With RPBE ΔSCF on r²SCAN+rVV10 geometries, we obtain for a C atom (in C6H18N3Ti; bonded to 3 H and N; C-N 1.46 Å; one of 5 alike) of the adsorbed product of the step Ti(NMe2)4 → Ti(NMe2)3* + NMe2* on adsorbate-free Mo (110) facet (adsorbed at an areal density of 0.89/nm²) (remark: not checked against measurements; the product may have lower forms) a C 1s BE shift vs. C bonded to 3 H and N in Ti(NMe2)4(g) (adsorbate-free surface WF added) of -0.75 eV.

Calculations on the reaction SiMe3(NMe2) → SiMe3* + NMe2* (SiMe3(NMe2) = (dimethylamino)trimethylsilane) on HfO₂ (amorphous, bare surface) (lateral cell area 1.19 nm², under 10 Pa of gas) with transition-state theory on r²SCAN+rVV10 (remark: this method missed its lab check on sticking probabilities; a lower path may exist; one patch of a glass that a learned potential made) yield a log10 of the net rate per site in s⁻¹ at 150 °C, ignoring competing reactions of 2.0, a log10 of the net rate per site in s⁻¹ at 250 °C, ignoring competing reactions of 3.6, a log10 of the net rate per site in s⁻¹ at 350 °C, ignoring competing reactions of 3.5 and a log10 of the net rate per site in s⁻¹ at 450 °C, ignoring competing reactions of 2.6.

Calculations on 1,4-di-tert-butyl-1,4-diazabutadiene adsorbed on α-cristobalite SiO2(101) with 4.9 single silanols per nm² (intact molecule, surface coverage 0.61 nm^-2) with rev-vdW-DF2//r²SCAN+rVV10 (remark: the same calculation in r2SCAN+rVV10 missed its lab check) yield an energy of adsorption, negative when adsorption is favorable of -1.04 eV.

With transition-state theory on optB88-vdW//r²SCAN+rVV10, we obtain for the reaction MoCl5 → MoCl4* + Cl* at a full inhibitor layer of trimethylamine (bound by NMe3 → C3H8N* + ½ H2; 3.4 per nm²), less one molecule per cell, on bare (110) face of tungsten (lateral cell area 1.48 nm², under 10 Pa of gas) (remark: not checked against measurements; an unconfirmed saddle; with estimated vibrations) a log10 of the reaction probability per impingement at T = 400 °C of 0.0.

With ωB97X-D3(BJ), we obtain for the product complex of the gas-phase ligand exchange InCl3 + AlH(CH3)2 → InHCl2 + Al(CH3)2Cl (singlet) a relative entropy at 298 K and 1 bar (vs. separated reactants) of -172.9 J/(mol K), a length of the additional Cl-Al bond between the two reactants of 2.32 Å, a Mayer bond order for the additional inter-reactant Cl-Al bond of 0.63 and a q_Hirshfeld (first reactant fragment) of 0.02 e.

Calculations on an Sc_Ga–V_N pair at the 180° domain wall lying in the (101̄0) plane of wurtzite GaN (m-plane IDB*, defect in the +1 charge state at (0.333, 0.667, 0) + (0.333, 0.667, -0.5), nonpolar parent setting, areal density 1/(99 Å²)) with PBEsol on r²SCAN+rVV10 geometries (remark: not checked against measurements; uncorrected for its images' field, which can attract the wall) yield a trapping energy of the defect at the domain wall, positive if attractive of 0.395 eV and a magnitude of ΔE between the domains on either side of the wall of 0.033 eV.

With r²SCAN+rVV10 with HSE06 band edges, we obtain for tantalum in an interstitial position in alpha-OSn (P4/nmm) (remark: an unsure finite-size correction; a lower state may be missing; spin-orbit coupling matters here, and is left out; less sure for a partly filled d or f shell; a charge may not be stable; this method missed its lab check) a double donor level (+/2+) above Ev of 0.13 eV, a double donor level (+/2+) below Ec of 0.14 eV, a donor level (0/+) above Ev of 0.22 eV and a donor level (0/+) below Ec of 0.05 eV.

Calculations on the initial uptake of MoO2Br2 with no inhibitor on clean TiN(100) vs. a-Al₂O₃ with 7.2 OH/nm² (precursor partial pressure 10 Pa) with transition-state theory on rev-vdW-DF2//r²SCAN+rVV10 (no better than guessing on published processes) (remark: this method missed its lab check on sticking probabilities; first steps on ideal surfaces, not a film's selectivity; one patch of a glass that a learned potential made; the slab has a lower form; this approach missed its lab check on selectivity; uptake on TiN(100) may be too high) yield a log10(rate on TiN(100) / rate on Al₂O₃) at 250 °C of 0.0, a log10(rate on TiN(100) / rate on Al₂O₃) at 400 °C of 0.1 and a log10(rate on TiN(100) / rate on Al₂O₃) at 550 °C of 0.5.

With transition-state theory on PBEsol, we obtain for an isolated Cu adatom on Cu(111) with in-surface Co at a concentration of 1/4 ML (remark: not checked against measurements; the program warned about an electronic state; the added element's arrangement is assumed) a surface-diffusion hop rate per path, lowest-barrier direction, 25 °C of 1.1e+09 s⁻¹, a surface-diffusion hop rate per path, lowest-barrier direction, 100 °C of 5.1e+09 s⁻¹, a surface-diffusion hop rate per path, lowest-barrier direction, 250 °C of 2.8e+10 s⁻¹ and a surface-diffusion hop rate per path, lowest-barrier direction, 400 °C of 7.2e+10 s⁻¹.

Calculations on the fragmentation of surface-bound Al(CH₃CH(CH₂)CH₃)3Cl into Al(CH₃CH(CH₂)CH₃)2Cl and CH₃CH(CH₂)CH₃ adsorbates on the (110) face of RhAl with a mixed aluminum–rhodium top layer with r²SCAN+rVV10//rev-vdW-DF2 (remark: this method puts whole depositions too far uphill; an adsorbate has partly split) yield a reaction energy with each species adsorbed separately of -1.02 eV.

With scalar-relativistic r²SCAN, we obtain for an isolated pair of neutral Sr and Xe atoms (lowest electronic state found, classical scattering by the repulsive part of the potential, Xe striking Sr at rest, by laboratory energy) (remark: not checked against measurements) a nuclear stopping cross-section εn at an incident energy of 250 eV of 744 eV Å², a nuclear stopping cross-section εn at an incident energy of 750 eV of 1310 eV Å², a nuclear stopping cross-section εn at an incident energy of 2498 eV of 2290 eV Å² and a nuclear stopping cross-section εn at an incident energy of 7495 eV of 3620 eV Å².

With r²SCAN, we obtain for a fluorine atom occupying an oxygen lattice site complexed with a silicon atom occupying a zirconium lattice site in baddeleyite (O₂Zr) (charge -1, at a 4-fold site of O, C1 symmetry, atom: the defect's F, with 3 Zr, 3 O and 1 Si as neighbours) a largest eigenvalue of the on-site force-constant matrix (all other atoms held fixed) of 9.90 eV/Å², an intermediate principal value of the onsite force-constant tensor Φii (all other atoms clamped) of 8.59 eV/Å² and a minimum principal value of the onsite force-constant tensor Φii (all other atoms clamped) of 6.74 eV/Å².